First-principles data

According to HSE06, a Ga self-interstitial (Gaᵢ) in zinc-blende gallium monophosphide (space group F-43m, No. 216) (spin magnetic moments of 1 and 0 μB in charge states 0 and -1, respectively) (remark: one charge is never the lowest (negative U); such values missed their lab check) has an emission bandwidth at 0 K for electron capture by a center of charge 0 of 0.16 eV and an emission FWHM at 0 K for hole capture in charge state -1 of 0.10 eV.
At the PBEsol on HSE06 geometries level, the F-Y pair (F_O–Y_Hf) in polar orthorhombic hafnium dioxide (space group Pca2₁, No. 29) (charge +1, spin 1/2, on the O site with 3 Hf at a mean 2.10 Å, about C1 symmetry, nucleus: Hf with 7 O at 2.03 to 2.28 Å, 4.54 Å from the atom with the most spin) (remark: the electron may be partly the host's own) shows a spin density integrated over the atom's Voronoi cell of 0.000 electrons.
According to harmonic transition-state theory on optB88-vdW//rev-vdW-DF2, CHNH₂(ads) → CNH₂(ads) + H(ads) on Al/Cu-terminated θ-CuAl₂(101) (remark: the same calculation in rev-vdW-DF2 missed its lab check on barriers) has a log10(kf/s⁻¹) at 200 °C of 2.8, a log10(kf/s⁻¹) at 300 °C of 4.8, a log10(kf/s⁻¹) at 400 °C of 6.2 and a log10 of the reverse rate constant in s⁻¹ at 300 °C, per site at unit coverages of 7.4.
According to LAK on r2SCAN geometries, an O atom (bonded to 2 In and 1 Ga at 1.91 to 2.12 Å) in a-InGaO (In:Ga = 3:1) (defect-free quenched configuration #6) (remark: such values missed their lab check; a learned potential made the glass) has a ¹⁷O quadrupolar coupling constant C_Q of 4.48 MHz.
According to r²SCAN, an interstitial metal impurity, Ir, in hydrogenated amorphous Si with 10 at.% H (q = 0, mean over supercells) (remark: a learned potential made the glass; a saddle is unconfirmed) has a net spin moment at the migration saddle point of 1 μ_B, a nearest-neighbor distance of Ir at the transition state of migration of 2.28 Å and a transition-state strain energy of the glass matrix for migration of 1.93 eV.
At the HISS level, O-site N near the boundary between SiO₂ and polar-face 4H-SiC (d = 0.9 Å into a-SiO₂ from interface 1, 4H-SiC(0001) Si face / a-SiO₂, 2 Si nearest neighbors) (remark: one site in one model; one charge is only metastable; its rebonding leaves an atom further out short of a bond; not converged with the cell's size; the same calculation in HSE06 missed its lab check) shows a +2/+1 CTL referenced to the 4H-SiC VBM of -0.15 eV.
According to RPBE on rescaled rev-vdW-DF2 geometries, a layer of N adatoms on Mo(111) (5.8 N/nm²) (remark: the same calculation in rev-vdW-DF2 missed its lab check on pure metals) has a mean adsorption energy per N atom, N taken from gaseous NH₃ minus 3/2 H₂, negative if exothermic of -0.33 eV.
According to BEEF-vdW on rev-vdW-DF2 geometries, an ordered monolayer of the carboxylic acid C7H6O2 (R-COOH → RCOO* + H*, R = phenyl, H* on a surface anion) on bare tetragonal SrTiO3(001), SrO-ended (molecular coverage 2.2 nm⁻², 2 per periodic cell) (remark: not checked against measurements) has a SAM formation energy per molecule vs the unfunctionalized surface and gas-phase precursor (negative if exothermic) of -2.52 eV.
According to binary-encounter-Bethe (BEB) theory on G0W0 levels//ωB97X-D3(BJ), gaseous Al(C5Me5)Me2 (name: dimethyl(pentamethylcyclopentadienyl)aluminium) (remark: not checked against measurements) has a Maxwellian electron-impact ionization rate coefficient at Te = 2 eV of 1.5e-15 m³/s, a Maxwellian electron-impact ionization rate coefficient at Te = 3 eV of 9.6e-15 m³/s, a Maxwellian electron-impact ionization rate coefficient at Te = 5 eV of 5.6e-14 m³/s and a Maxwellian electron-impact ionization rate coefficient at Te = 10 eV of 2.7e-13 m³/s.
At the HSE06 on r2SCAN+rVV10 geometries level, centrosymmetric orthorhombic Hf₀.₅Zr₀.₅O₂ (Pbcn) (epitaxially strained to the (101) plane of the polar phase at +2% biaxial strain, in its own lowest-energy orientation, single Hf₁₆Zr₁₆O₆₄ SQS) (remark: not checked against measurements) shows a ΔE relative to the polar Pca2_1 film of 15.5 meV per formula unit.
At the HSE06 level, Cu substituting for Hf (Cu_Hf) in hafnon (hafnium(IV) silicate) (charge -2, spin 1/2, about C2v symmetry, nucleus: O with 1 Si at 1.63 Å and 2 Hf at 2.10 to 2.31 Å, 4.52 Å from the atom with the most spin, mean of 2 alike) shows a ¹⁷O HFC principal value Aii (lowest in magnitude) of -1.12 MHz, a principal component of A(¹⁷O) with the second-largest magnitude of -1.15 MHz, a principal component of A(¹⁷O) with the largest absolute value of -2.93 MHz and a core-polarization contribution to the ¹⁷O isotropic hyperfine coupling constant of 0.38 MHz.
At the rev-vdW-DF2//r2SCAN+rVV10 level, aniline adsorbed on GaN(10-10), with one NH2 on each top Ga and one H on each top N (coverage 1.01 per nm², intact) (remark: not checked against measurements) shows a binding energy to the surface (negative if bound) of -0.62 eV.
At the LAK ΔSCF on r2SCAN geometries level, a Ga atom (neighbours O at 1.82, 1.84 and 1.85 Å; H at 1.62 Å; nearest metal Ga at 3.11 Å; 1.62 Å from the defect) at an O vacancy holding one H (charge -1; as H on metal; the missing O was bonded to 3 Ga; nearest metals Ga at 1.8 Å, Ga at 1.8 Å, Ga at 2.5 Å, Ga at 3.4 Å and Ga at 3.7 Å) in a-GaZnO (Ga:Zn = 5:1) (remark: not checked against measurements; a learned potential made the glass; metals trap two of the electrons; without the cell's charged background, about 0.2 eV higher per unit of positive charge) shows a gallium 2p core-level binding energy minus its mean value in the film without defects of -0.07 eV.
At the RPBE on r2SCAN+rVV10 geometries level, a zero-bias junction of FE Hf₀.₅Zr₀.₅O₂(001) (Pca2_1) with Ti-terminated TiN(111) on both sides (8 cation planes thick, ordered alloy, rock-salt TiN strained to the film, abrupt single-domain model, polarization relative to cubic fluorite, Pt in place of the metal of the electrode's first plane at the top interface, polarized away from the top interface) (remark: not checked against measurements; an electrode reconstructed; the film became distorted at an interface) shows an internal electric field along the film normal (positive along the polarization) of -10.7 MV/cm.
At the transition-state theory with Eckart tunneling on ωB97M-V//ωB97X-D3(BJ) level, the gas-phase oxidative addition WCp2 + SiH4 → WH(SiH3)Cp2 (remark: this method missed its lab check on rates; spin-contaminated; needs a change of spin, so may be far slower; another path, which needs no crossing of spins, may set the rate; may be far slower at low pressure; strong spin-orbit coupling is left out) shows a log₁₀ k∞ at 100 °C (singlet PES, k∞ in cm³ molec⁻¹ s⁻¹) of -17.3, a log₁₀ k∞ at 200 °C (singlet PES, k∞ in cm³ molec⁻¹ s⁻¹) of -16.3, a log₁₀ k∞ at 300 °C (singlet PES, k∞ in cm³ molec⁻¹ s⁻¹) of -15.6 and a log₁₀ k∞ at 400 °C (singlet PES, k∞ in cm³ molec⁻¹ s⁻¹) of -15.1.
At the RPBE on r2SCAN geometries level, one impact of a neutral 25 eV Ar atom on α-quartz SiO₂(0001) with 9.7 geminal silanols per nm², Cl-substituted at 9.7 OH sites per nm² (normal incidence, b(Cl) = 1.93 Å and b(O) = 0.54 Å, with Cl 0.7 Å above and O 1.4 Å below the top, Ts = 0 K, taken at maximum projectile force) (remark: not checked against measurements; one trajectory, not a mean) shows a potential energy referenced to the undisturbed surface and a distant projectile of 11.61 eV.
According to CCSD(T) with measured sublimation enthalpies and rev-vdW-DF2's formation energy of the solid, the reaction 3 NiCp(NO)(g) + SiCl4(g) + 7/2 H2(g) → Ni3Si(s) + 3 CpH(g) + 3 NO(g) + 4 HCl(g) has a heat of reaction at 298 K (ΔH) of 3.52 eV.
At the r2SCAN on r2SCAN+rVV10 geometries level, 2H-phase WS₂ (P63/mmc) with 1% N-for-S substitution (dopant concentration 3.7×10²⁰ cm⁻³) (neutral dopants periodically arranged in the layered bulk, cell fixed to the undoped r2SCAN+rVV10 one, spin-orbit interaction omitted) (remark: not checked against measurements) shows a free holes per dopant of 1.
At the DD-r2SCAN level, Ge on Si's site next to a vacancy of C in 4H-SiC (space group P63mc) (on the hexagonal site of Si and the quasi-cubic site of C, net spin 1 μB at charge +1 and 0 μB at charge 0) (remark: a lower electronic state was found; such values missed their lab check) shows a Franck–Condon relaxation energy in charge state +1 after a vertical transition from charge state 0 of 0.71 eV, a SHR in charge state +1, from the geometry of charge state 0 of 18, an accepting-mode phonon energy ħΩ for charge state +1, along the +1/0 configuration coordinate of 35 meV, a Franck–Condon relaxation energy in charge state 0 after a vertical transition from charge state +1 of 0.66 eV, a SHR in charge state 0, from the geometry of charge state +1 of 16 and an accepting-mode phonon energy ħΩ for charge state 0, along the +1/0 configuration coordinate of 37 meV.
At the r²SCAN level, Zr substituting for Al (Zr_Al) in cubic InAl₃As₄ (space group P-43m, No. 215) (alloy with an ordered atomic arrangement) shows a no. of unpaired electrons for defect charge +1 of 0.0 and a no. of unpaired electrons for defect charge 0 of 1.
According to PBE0-D3(BJ)//ωB97X-D3(BJ), the gas-phase dissociation BMe2(NiPr2) → BMe2 + NiPr2 (remark: not checked against measurements) has a bond strength (BDE, 0 K) of 4.90 eV.
According to r2SCAN ΔSCF, Pt substituting for Ga (Pt_Ga) in beta-gallia (space group C2/m, No. 12) (charge +1, on the Ga site with 6 O at 1.94 to 2.07 Å, atom: Ga with 6 O at 1.91 to 2.13 Å, 3.1 Å from the defect) (remark: such values missed their lab check, which had only other elements) has a Ga 2p binding energy shift with respect to the corresponding site in the pristine bulk of 0.42 eV, a Ga 2p XPS chemical shift vs. the mean of all gallium sites in the defect-free crystal of 0.37 eV, an initial-state term of ΔEB(Ga 2p) (defective minus perfect crystal, same site) of 0.46 eV and a final-state relaxation contribution to the Ga 2p BE shift from the perfect-lattice value at the same site of -0.04 eV.
At the ωB97M-V/C-PCM//B3LYP-D4 level, the aqueous cleavage of the Ge-O bond of GeH2(GeH3)-OH (a cluster model of germanium) by water (in neat water with 3 additional explicit waters, associative route) (remark: this method missed its lab check; in ωB97M-V/SMD it lies below a neighboring minimum, so is no barrier from that side) shows a free energy of activation from the separated reactants to the first transition state at 25 °C (Ge–O bond formation with 2 hydrogen transfers) of 102.7 kJ mol⁻¹ and a ΔG(separated reactants → TS2) for Ge–O bond cleavage with 2 transfers of H at 25 °C of 103.2 kJ mol⁻¹.
According to harmonic transition-state theory on rev-vdW-DF2, CHCCHCCO* → CHCCHC* + CO* on Rh(100) (remark: this method missed its lab check on barriers) has a log10(kf/s⁻¹) at 200 °C of 8.1, a log10(kf/s⁻¹) at 300 °C of 9.0, a log10(kf/s⁻¹) at 400 °C of 9.6, a log10 of the reverse rate constant in s⁻¹ at 300 °C, per site at unit coverages of 1.0 and a log10 of the reactive sticking coefficient at 300 °C of 0.0.